{"formula": "O2* on O-precovered Ru(10-15), 8.9 O nm⁻²", "case": "in-plane cell area 1.35 nm²", "xc": "rev-vdW-DF2", "remark": "this method missed its lab check on clean surfaces; the layer rearranges into a higher form than its reference, and a lower one may exist; the search may have missed a lower arrangement of the layer", "binding energy to the surface (negative if bound) [eV]": -1.71}
{"formula": "CH3I adspecies on the Al termination of CuAl2(001) (theta phase)", "xc": "optB88-vdW//rev-vdW-DF2", "remark": "the same calculation in rev-vdW-DF2 missed its lab check", "binding energy to the surface (negative if bound) [eV]": -0.55, "E_form (ref. CH4(g), HI(g), H2(g)) [eV]": 0.08}
{"formula": "PhSH adsorbed on Si(100)-(2×1), with one Cl on each dimer atom", "case": "undissociated, 0.85 molecules/nm²", "xc": "rev-vdW-DF2//r2SCAN+rVV10", "remark": "not checked against measurements", "ΔE_ads (negative means binding) [eV]": -0.35}
{"formula": "amorphous Al2O3 with 7.2 F per nm², with adsorbed WF6", "case": "undissociated, 0.90 molecules/nm²", "xc": "RPBE-D3//r2SCAN+rVV10", "remark": "not checked against measurements; one small patch, and a learned potential made the glass; the surface is metastable, as it has a lower form; a bond of the surface opens", "ΔE_ads (negative means binding) [eV]": -1.31}
{"formula": "HCl/H:4H-SiC(0001), with each top-layer Si bonded to a single H", "case": "undissociated, 1.02 molecules/nm²", "xc": "r2SCAN+rVV10", "remark": "not checked against measurements", "ΔE_ads (negative means binding) [eV]": -0.11}
{"formula": "SiCl3CH3 adsorbed on Si-terminated TaSi2(10-12)", "xc": "RPBE//rev-vdW-DF2", "remark": "the same calculation in rev-vdW-DF2 missed its lab check", "binding energy to the surface (negative if bound) [eV]": 0.21, "formation energy w.r.t. CH4(g) + SiH4(g) + HCl(g) + H2(g) [eV]": -1.75}
{"formula": "CH3NCH2 on Mo(110)", "xc": "RPBE//rev-vdW-DF2", "remark": "the same calculation in rev-vdW-DF2 missed its lab check", "binding energy to the surface (negative if bound) [eV]": -1.60, "E_form (ref. CH4(g), NH3(g), H2(g)) [eV]": 1.71}
{"formula": "RuCp2 adsorbed on hydroxylated anatase TiO2(001), with 4.7 terminal OH per nm²", "case": "undissociated, 0.78 molecules/nm²", "xc": "HSE06-D3//r2SCAN+rVV10", "remark": "not checked against measurements; the real surface's reconstruction is left out", "ΔE_ads (negative means binding) [eV]": -0.86}